## rutile SnO2 in P42/mnm, Ga on Sn's site next to N on O's site, charge -1, spin 1/2, about C2v symmetry, nucleus: Ga with 5 O at 1.98 to 2.04 Å and 1 N at 2.03 Å, part of the defect, 2.03 Å from the atom with the most spin
r²SCAN on HSE06 geometries results
atomic spin population (Voronoi partitioning): -0.007 electrons

## Si-for-Ru substitution at the CSL interface of RuAl(110) and WC-type TaN(0001) (Ta-terminated), one solute atom per 1.51 nm², matched at 6:10 surface cells, rotated by 24.7°, TaN strained by 1.6% and -0.5%
RPBE results
remark: not checked against measurements; an idealized interface, with no sites tried inside the TaN; a lower, rearranged form isn't counted
segregation energy at the most stable site, relative to a substitutional site in bulk RuAl (negative = favorable segregation): -0.22 eV